Ni2TiO4 in Fd-3m, face: (1 0 0), rich: O by r2SCAN -> γ_(100) (most stable termination, O-rich limit) 1.06 J m-2